When the reaction O(surface) + 1/2 S2(g) → S(surface) + 1/2 O2(g) on initially bare amorphous Al2O3, after replacing 5.4 O per nm² by S (1.11 nm² cell) is calculated with HSE06//r²SCAN+rVV10 (remark: not checked against measurements; a rebuilt layer, which a real surface needn't reach; one patch of a glass that a learned potential made), the mean energy of reaction for building up this coverage from zero is 2.19 eV. When In migration by the vacancy mechanism in NbC [Fm-3m] (on C's site, paired with a vacancy of C) is calculated with PBEsol on r²SCAN geometries (remark: not checked against measurements; the ideal crystal is unstable in this method), the solute–vacancy binding enthalpy at 0 K (positive when the pair is bound) is -0.05 eV. We ran rev-vdW-DF2//r²SCAN+rVV10 on the removal of one surface atom as HfF(g) on HfN (100) surface, bare before adsorption, with 14.7 × 10¹⁴ F atoms/cm² adsorbed (0.81 nm² surface cell) (remark: not checked against measurements; a rebuilt layer, which a real surface needn't reach; an upper bound; r2SCAN+rVV10's magnetism here may be an artefact) and found that its energy of removal at the most favourable site found, using surface ligands where any are needed is 7.51 eV. When interstitial H paired with interstitial O in Mo (molybdenum) [Im-3m, No. 229] (108-site cell, pair separation 2.54 Å, no common host neighbours, H with 4 and O with 4 Mo neighbours) is calculated with RPBE on rescaled r²SCAN geometries (remark: not checked against measurements), the E_b (positive if bound) is 0.168 eV. We ran DFT (PBEsol) on the band of the bend of OH bonded to Hf and Si (one mode per cell) at the reacting site before the step O-HfCl3* + H2O2 → O-HfCl2(OOH)* + HCl (earlier: HfCl4 binds at O-H and loses Cl as HCl) on alpha-cristobalite SiO₂ (101) surface carrying 4.9 × 10¹⁴ single silanols/cm² (cell area 1.6 nm²) (remark: not checked against measurements; rough, from few k-points) and found that its integrated IR absorption intensity per cell, summed over both in-plane polarisations is 110 km/mol. When surface-bound N,N'-dimethylacetamidinato ligands on Al-terminated Ni₂Al₃ (10-11) (1.93 nm² cell, Me-amd: N,N'-dimethylacetamidinate) is calculated with rev-vdW-DF2, the φ (coverage 0.5 nm⁻²) is 3.29 eV, the average Bader charge per adsorbate at a coverage of 0.5 nm⁻² is -0.97 e, the φ (coverage 1.0 nm⁻²) is 2.84 eV, the average Bader charge per adsorbate at a coverage of 1.0 nm⁻² is -0.98 e, the φ (coverage 1.6 nm⁻²) is 2.50 eV and the average Bader charge per adsorbate at a coverage of 1.6 nm⁻² is -1.00 e. We ran r²SCAN on r²SCAN+rVV10 geometries on a surface Zr atom (bonded to 6 O, and to Cl of the adsorbate; 1.6 Å below the adsorbate-free surface's top heavy atom) beside the adsorbed product of the step O-H* + TaCl5 → O-TaCl4* + HCl on hydroxylated monoclinic ZrO2(-111), with 4.5 bridging OH per nm² (coverage 0.75 per nm²) (remark: the product may have lower forms) and found that its ground-state Bader charge of Zr is 2.62 e and its final-state Bader charge of Zr, including the core-hole charge is 2.67 e. When the etch step H2O2(g) → H2O (near the surface, with no covalent bond to it) + O (on the site's neighbour Si and a further Si), with the surface's Si-Si parted (the first reaction of H2O2 near the C-Si back bond of (*Si)2(*SiH)CH; C in place of the reacting Si atom) on hydrogen-passivated Si(100)-2×1 surface with one hydrogen atom on each dimer atom (1.18 nm² surface cell) is calculated with rev-vdW-DF2//r²SCAN+rVV10 (remark: r2SCAN+rVV10 missed its lab check on barriers; another bond may react more easily), the reaction barrier measured from the adsorbed initial state is 0.41 eV, the energy of the transition state with respect to the infinitely separated reactants is 0.04 eV, the reverse barrier height is 5.29 eV and the overall activation barrier ΔE‡ (largest uphill difference between any state and a subsequent one) is 0.41 eV.